Ba2SrB2O6 (C2/m, monoclinic), neutral Cu in an interstitial position (Cu_i), 33-atom cell, chemical potentials of the pure elements | DFT-PBEsol (remark: doubtful) | formation energy E_f: 4.5 eV
AgCN4H4 (P-1), neutral nitrogen-on-silver antisite defect, 40-atom cell, chemical potentials of the pure elements | DFT (LDA) (remark: doubtful: it includes the strain energy of another functional's geometry) | formation energy E_f: 3.3 eV
Ir4Zn3Si (I4/mmm, tetragonal), neutral O in an interstitial position (O_i), 32-atom cell, chemical potentials of the pure elements | DFT-r2SCAN | formation energy E_f: 1.5 eV
Cu2Te (C2/m, monoclinic), neutral native Te interstitial (Te_i), Cu-rich case, periodic cell with 24 atoms | r²SCAN+D3(BJ) | formation energy E_f: 2.1 eV
Ga6P3As2Sb (Pm, monoclinic), neutral Ga-site vacancy (V_Ga) (site 1 of 6), 24-atom cell, chemical potentials of the pure elements | PBEsol+D3 (remark: doubtful: it includes the strain energy of another functional's geometry) | formation energy E_f: 3.7 eV
In4GaAl3N8 (Pm, monoclinic), neutral native Al interstitial (Al_i), 32-atom cell, chemical potentials of the pure elements | DFT-r2SCAN | formation energy E_f: 3.9 eV
HfCoAs (Pnma, orthorhombic), neutral H in an interstitial position (H_i), 24-atom cell, chemical potentials of the pure elements | optB86b-vdW (remark: doubtful: it includes the strain energy of another functional's geometry) | formation energy E_f: 0.5 eV
CuGeO3, neutral Cu vacancy in a sheet, 30-atom cell, from the pure elements | MACE-MPA-0 (machine-learned potential) (remark: not the ground state) | formation energy E_f: 1.8 eV
AcCN2F (P21/m), neutral C interstitial, 40-atom cell, from the pure elements | DFT-r2SCAN | formation energy E_f: 4.1 eV
Ta4IrCo (P4/mcc, tetragonal), neutral Co-on-Ir antisite defect (Co_Ir), 24-atom cell, chemical potentials of the pure elements | r²SCAN+rVV10 | formation energy E_f: 0.7 eV
CdSn3Se4 (R-3m, rhombohedral), neutral Cu in an interstitial position (Cu_i), 32-atom cell, chemical potentials of the pure elements | DFT (LDA) (remark: doubtful: it includes the strain energy of another functional's geometry) | formation energy E_f: 1.0 eV
C49 TiSi2 (Cmcm), neutral Si vacancy (8-fold site), 30-atom cell, Ti-rich | revTPSS (remark: doubtful: it includes the strain energy of another functional's geometry) | formation energy E_f: 0.7 eV
NaSr2Ta3O9 (P-3m1, trigonal), neutral Na-on-Ta antisite defect (Na_Ta) (site 2 of 2), 30-atom cell, chemical potentials of the pure elements | WC (remark: doubtful: it includes the strain energy of another functional's geometry) | formation energy E_f: 1.3 eV
Sc4SnN2S (P-6m2, hexagonal), neutral N-site vacancy (V_N), 32-atom cell, chemical potentials of the pure elements | DFT-r2SCAN | formation energy E_f: 5.1 eV
PdGeTe (P2_13, cubic), neutral Pd-on-Te antisite defect (Pd_Te), 24-atom cell, chemical potentials of the pure elements | MS-PBEl (remark: doubtful: it includes the strain energy of another functional's geometry) | formation energy E_f: 1.6 eV
NbCl2I2 (Immm, orthorhombic), neutral I-site vacancy (V_I) (site 2 of 2), 40-atom cell, chemical potentials of the pure elements | DFT (LDA) (remark: doubtful: it includes the strain energy of another functional's geometry) | formation energy E_f: 2.3 eV